Calculated properties

Calculations on the reaction CH2CCHC* → CH2C* + CHC* on Ir(111) precovered with 3.9 C per nm² (1.03 nm² cell) with optB88-vdW//rev-vdW-DF2 (remark: the same calculation in rev-vdW-DF2 missed its lab check on clean surfaces' barriers; the layer rearranges into a higher form than its reference, and a lower one may exist; the search may have missed a lower arrangement of the layer) yield an Ea from the adsorbed reactant of 1.64 eV, a reverse barrier referenced to the products adsorbed separately of 1.01 eV and a coverage-induced shift of the transition-state energy from its clean-surface value, both relative to the gas phase of 1.00 eV.
With optB88-vdW//rev-vdW-DF2, we obtain for the reaction Pt(CH3)(Cp)* → Pt(Cp)* + CH3* on Pt(111) (remark: this method puts whole depositions too far uphill; an adsorbate's ring lies on the surface, and has nearly left its metal) a surface reaction energy ΔE, each adsorbate in its own cell of -0.09 eV.